DFT results

With HSE06 ΔSCF on r²SCAN+rVV10 geometries, we obtain for an O atom (in C5CrO5; bonded to C; 5.4 Å above the adsorbate-free surface's top heavy atom) of the adsorbed product of the step Cr(CO)6 → Cr(CO)5* + CO on hydroxylated α-Al$_{2}$O$_{3}$(0001) (15.3 bridging OH/nm²) (coverage 0.73 per nm²) (remark: its lab check passed, but had no case like this; the product may have lower forms) a binding energy E$_{b}$ of the oxygen 1s level with respect to the vacuum level of the surface without adsorbates (calibrated to one measured line) of 537.37 eV and a binding energy offset of the oxygen 1s photoemission peak from the substrate's own peak of 3.21 eV.
With r²SCAN ΔSCF on r²SCAN+rVV10 geometries, we obtain for a surface O atom (bonded to Zr, and to Ti of the adsorbate; accepting an H bond from O; 0.4 Å above the adsorbate-free surface's top heavy atom) beside the adsorbed product of the step O-H* + Ti(NMe2)4 → O-Ti(NMe2)3* + HNMe2 on hydroxylated m-ZrO$_{2}$(-111) at a bridging OH coverage of 4.5 nm⁻² (coverage 0.75 per nm²) (remark: its lab check passed, but had no case like this; the product may have lower forms) a binding energy E$_{b}$ of the oxygen 1s level with respect to the vacuum level of the surface without adsorbates (calibrated to one measured line) of 534.55 eV, a binding energy offset of the oxygen 1s photoemission peak from the substrate's own peak of -0.12 eV, an O 1s BE shift from the substrate line (initial-state part only) of 0.01 eV and an O 1s XPS shift due to final-state effects, measured from the substrate's own peak of -0.13 eV.
With r²SCAN ΔSCF on r²SCAN+rVV10 geometries, we obtain for a surface O atom (bonded to 3 Zn, and to In of the adsorbate; 0.1 Å below the adsorbate-free surface's top heavy atom) beside the adsorbed product of the step O-H* + InEt3 → O-InEt2* + C2H6 on hydroxylated wurtzite ZnO(0001) with a bridging OH density of 5.6 × 10¹⁴ cm⁻² (coverage 0.92 per nm²) (remark: its lab check passed, but had no case like this; the slab has an unscreened polarization field; the slab's own field lowers the top's lines by roughly 0.2 eV against the substrate's; the product may have lower forms) a binding energy E$_{b}$ of the oxygen 1s level with respect to the vacuum level of the surface without adsorbates (calibrated to one measured line) of 532.40 eV, a binding energy offset of the oxygen 1s photoemission peak from the substrate's own peak of -0.88 eV and an O 1s BE shift from the substrate line (initial-state part only) of -0.74 eV.
With r²SCAN ΔSCF on r²SCAN+rVV10 geometries, we obtain for a surface O atom (bonded to 2 Hf, and to C of the adsorbate; 0.1 Å below the adsorbate-free surface's top heavy atom) beside reacted hexafluorobutadiene (split into C4F5 (on Hf and O) and F (on Hf)) on fluorinated monoclinic HfO2(001), with 7.6 bridging F per nm² (coverage 0.95 per nm²) (remark: its lab check passed, but had no case like this; one of several forms of this termination; the surface is metastable, as it has a lower form; other products may be lower) a binding energy E$_{b}$ of the oxygen 1s level with respect to the vacuum level of the surface without adsorbates (calibrated to one measured line) of 538.26 eV, a binding energy offset of the oxygen 1s photoemission peak from the substrate's own peak of 1.82 eV, an O 1s BE shift from the substrate line (initial-state part only) of 1.10 eV and an O 1s XPS shift due to final-state effects, measured from the substrate's own peak of 0.72 eV.
Calculations on a surface O atom (bonded to Si, and to Ti of the adsorbate; 0.3 Å below the adsorbate-free surface's top heavy atom) beside the adsorbed product of the step O-SiMe3* + Ti(OiPr)4 → O-Ti(OiPr)3* + SiMe3(OiPr) (earlier: SiMe3(NMe2) binds at O-H and loses NMe2 as HNMe2) on α-cristobalite SiO$_{2}$(101) surface with 4.9 single silanol groups per nm² (coverage 0.61 per nm²) with PBEsol ΔSCF on r²SCAN+rVV10 geometries (remark: its lab check passed, but had no case like this; the product may have lower forms) yield a binding energy E$_{b}$ of the oxygen 1s level with respect to the vacuum level of the surface without adsorbates (calibrated to one measured line) of 536.90 eV and a binding energy offset of the oxygen 1s photoemission peak from the substrate's own peak of -1.04 eV.
With r²SCAN ΔSCF on r²SCAN+rVV10 geometries, we obtain for an O atom (in OH; bonded to H, and to In of the surface) of the adsorbed product of the step H2O → OH* + H* (H2O dissociates at a bond to H) on bare InP(110) (coverage 0.68 per nm²) (remark: its lab check passed, but had no case like this; the product may have lower forms) a binding energy E$_{b}$ of the oxygen 1s level with respect to the vacuum level of the surface without adsorbates (calibrated to one measured line) of 534.61 eV.
With r²SCAN ΔSCF on r²SCAN+rVV10 geometries, we obtain for an O atom (in C6H5CoO; bonded to C) of the adsorbed product of the step CoCp(CO)2 → Co(C5H5)(CO)* + CO* on bare Pt(111) (coverage 0.94 per nm²) (remark: its lab check passed, but had no case like this; not fully relaxed in its magnetic state; the product may have lower forms) an O 1s core-level binding energy (CLBE, Fermi-level reference, aligned to one measured peak) of 531.09 eV.
With r²SCAN ΔSCF on r²SCAN+rVV10 geometries, we obtain for an O atom (bonded to C, and to Si of the surface) of intact adsorbed acetic acid on unterminated 4H-SiC(11-20) surface (coverage 0.93 per nm²) (remark: at best metastable, as a reacted form is lower) a binding energy E$_{b}$ of the oxygen 1s level with respect to the vacuum level of the surface without adsorbates (calibrated to one measured line) of 536.80 eV.
With PBEsol ΔSCF on r²SCAN+rVV10 geometries, we obtain for a surface O atom (bonded to 3 Zn, and to Hf of the adsorbate; 1.6 Å below the adsorbate-free surface's top heavy atom) beside the adsorbed product of the step Hf(NMe2)3* → Hf(NMe2)2* + NMe2* (earlier: Hf(NMe2)4 dissociates at its bond to NMe2) on clean amorphous InGaZnO$_{4}$ (coverage 0.86 per nm²) (remark: its lab check passed, but had no case like this; one small patch, and a learned potential made the glass; the product may have lower forms) a binding energy E$_{b}$ of the oxygen 1s level with respect to the vacuum level of the surface without adsorbates (calibrated to one measured line) of 536.04 eV and a binding energy offset of the oxygen 1s photoemission peak from the substrate's own peak of -0.05 eV.
Calculations on a surface O atom (bonded to 4 La; 0.7 Å below the adsorbate-free surface's top heavy atom) beside intact adsorbed aniline on bare hexagonal La$_{2}$O$_{3}$(0001) surface (coverage 0.83 per nm²) with r²SCAN ΔSCF on r²SCAN+rVV10 geometries (remark: its lab check passed, but had no case like this; a little less sure, as it converged slowly) yield a binding energy E$_{b}$ of the oxygen 1s level with respect to the vacuum level of the surface without adsorbates (calibrated to one measured line) of 532.97 eV.
Calculations on an O atom (bonded to H and C; donating an H bond to N) of intact adsorbed acetylacetone (enol) on bare (10-10) face of GaN (coverage 1.01 per nm²) with PBEsol ΔSCF on r²SCAN+rVV10 geometries (remark: its lab check passed, but had no case like this; at best metastable, as a reacted form is lower) yield a binding energy E$_{b}$ of the oxygen 1s level with respect to the vacuum level of the surface without adsorbates (calibrated to one measured line) of 536.61 eV.
Calculations on an O atom (bonded to 3 Hf at 2.03 to 2.16 Å; 0.5 Å from the defect's centre; 3.7 Å into the monoclinic HfO2(010) from the electrode's outer plane) at an O vacancy (4.1 Å into the monoclinic HfO2(010) from the electrode's outer plane) in a stack of m-HfO$_{2}$(010) between Pt(111) electrodes with PBEsol ΔSCF on r²SCAN geometries (remark: atoms' shifts narrowly missed their lab check; one small model of the interface; atoms move off their sites; the defect has rebonded away from its first site; the oxide's binding energies are probably too high) yield an O 1s XPS peak position in binding energy (E$_{F}$ = 0, calibrated to one measured peak) of 530.44 eV.
With HSE06 ΔSCF on r²SCAN+rVV10 geometries, we obtain for an O atom (in a molecule with no bond to the surface; bonded to H and C; accepting an H bond from N, donating an H bond to N) of intact adsorbed acetic acid on NH$_{2}$/NH-terminated a-Si$_{3}$N$_{4}$ (4.3 NH$_{2}$ nm⁻², 4.3 NH nm⁻²) (coverage 0.86 per nm²) (remark: its lab check passed, but had no case like this; one small patch, and a learned potential made the glass; the surface is metastable, as it has a lower form) a binding energy E$_{b}$ of the oxygen 1s level with respect to the vacuum level of the surface without adsorbates (calibrated to one measured line) of 536.88 eV.
Calculations on an O atom (bonded to O and 2 Ti of the surface) of adsorbed atomic O on clean anatase TiO$_{2}$(101) (coverage 0.86 per nm²) with r²SCAN ΔSCF on r²SCAN+rVV10 geometries yield a binding energy E$_{b}$ of the oxygen 1s level with respect to the vacuum level of the surface without adsorbates (calibrated to one measured line) of 538.07 eV, a binding energy offset of the oxygen 1s photoemission peak from the substrate's own peak of 2.48 eV, an O 1s BE shift from the substrate line (initial-state part only) of 2.03 eV and an O 1s XPS shift due to final-state effects, measured from the substrate's own peak of 0.45 eV.
Calculations on an O atom (bonded to H and S) of intact adsorbed MeSO3H on adsorbate-free Co (0001) facet (coverage 1.19 per nm²) with r²SCAN ΔSCF on r²SCAN+rVV10 geometries (remark: its lab check passed, but had no case like this; at best metastable, as a reacted form is lower) yield an O 1s core-level binding energy (CLBE, Fermi-level reference, aligned to one measured peak) of 533.10 eV.
Calculations on a surface O atom (bonded to Ga, and to Ta of the adsorbate; 1.0 Å above the adsorbate-free surface's top heavy atom) beside reacted TaCl5 (split into Cl4Ta (on Ga and O) and Cl (on Ga)) on bare β-Ga2O3(010) (coverage 0.73 per nm²) with PBEsol ΔSCF on r²SCAN+rVV10 geometries (remark: its lab check passed, but had no case like this; the surface is metastable, as it has a lower form; other products may be lower) yield a binding energy E$_{b}$ of the oxygen 1s level with respect to the vacuum level of the surface without adsorbates (calibrated to one measured line) of 537.27 eV and a binding energy offset of the oxygen 1s photoemission peak from the substrate's own peak of 0.85 eV.
Calculations on a surface O atom (bonded to 3 Ru, and to Hf of the adsorbate; 0.1 Å above the adsorbate-free surface's top heavy atom) beside intact adsorbed Hf(MeCp)2Me(OMe) on (2×2)-O_hcp/Ru(0001) at θ_O = 0.25 (coverage 0.57 per nm²) with r²SCAN ΔSCF on r²SCAN+rVV10 geometries (remark: its lab check passed, but had no case like this; at best metastable, as a reacted form is lower) yield an O 1s core-level binding energy (CLBE, Fermi-level reference, aligned to one measured peak) of 530.51 eV.
With r²SCAN ΔSCF, we obtain for an O atom (bonded to 2 Hf at 1.96 to 1.98 Å with an angle of 107°; 2.3 Å from the defect's centre; 3.4 Å into the monoclinic HfO2(001) from the electrode's outer plane) at an O vacancy (2.1 Å into the monoclinic HfO2(001) from the electrode's outer plane) in a stack of monoclinic HfO2(001) between TaC(001) electrodes (remark: atoms' shifts narrowly missed their lab check; one small model of the interface; the stack has a lower, rebuilt form; atoms move off their sites; the oxide's binding energies are probably too high) an O 1s XPS peak position in binding energy (E$_{F}$ = 0, calibrated to one measured peak) of 530.77 eV.
With r²SCAN ΔSCF on r²SCAN+rVV10 geometries, we obtain for a surface O atom (bonded to 3 In, and to Zr of the adsorbate; 0.2 Å below the adsorbate-free surface's top heavy atom; one of 3 alike) beside reacted ZrCl4 (split into Cl3Zr (on In and O) and Cl (on In)) on pristine bixbyite-type In$_{2}$O$_{3}$(111) (coverage 0.56 per nm²) (remark: its lab check passed, but had no case like this; other products may be lower) a binding energy E$_{b}$ of the oxygen 1s level with respect to the vacuum level of the surface without adsorbates (calibrated to one measured line) of 535.33 eV, a binding energy offset of the oxygen 1s photoemission peak from the substrate's own peak of 0.39 eV, an O 1s BE shift from the substrate line (initial-state part only) of 0.31 eV and an O 1s XPS shift due to final-state effects, measured from the substrate's own peak of 0.08 eV.
Calculations on an O atom (in C11H10Co2O5; bonded to C, and to 3 W of the surface) of the adsorbed product of the step CCTBA → CO* + C11H10Co2O5* (CCTBA dissociates at its Co-C bond) on adsorbate-free W (110) facet (coverage 0.88 per nm²) with PBEsol ΔSCF on r²SCAN+rVV10 geometries (remark: its lab check passed, but had no case like this; the product may have lower forms) yield an O 1s core-level binding energy (CLBE, Fermi-level reference, aligned to one measured peak) of 532.31 eV.
With HSE06 ΔSCF on r²SCAN+rVV10 geometries, we obtain for an O atom (in O4Ru; bonded to Ru, and to 2 Ge of the surface) of reacted RuO4 (inserted into a surface bond) on Cl–Ge(100)(2×1) with one Ge–Cl bond per dimer atom (coverage 0.78 per nm²) (remark: its lab check passed, but had no case like this; other products may be lower) a binding energy E$_{b}$ of the oxygen 1s level with respect to the vacuum level of the surface without adsorbates (calibrated to one measured line) of 537.06 eV.
With PBEsol ΔSCF on r²SCAN+rVV10 geometries, we obtain for an O atom (in CO2; bonded to C) of reacted CO2 (inserted into a surface Si-Si bond) on Si(100)-(2×1) slab with one NH$_{2}$ at the same end of every dimer in a row and one H at the opposite end (coverage 0.85 per nm²) (remark: other products may be lower; less sure, as electrons probably drifted into a level that the hole pulls down) a binding energy E$_{b}$ of the oxygen 1s level with respect to the vacuum level of the surface without adsorbates (calibrated to one measured line) of 535.28 eV.